Computed values

Cs2LiSbCl6 (1 1 1) surface [Fm-3m, #225] / DFT (r2SCAN) (remark: may be polar) / surface energy per unit area 0.32 J/m^2